formula, method, "ETS − EIS, with the adsorbed reactant as initial state [eV]"
the reaction CCHCHCHC* → CHCHC* + CHC* on Ru(0001), RPBE//rev-vdW-DF2, 1.82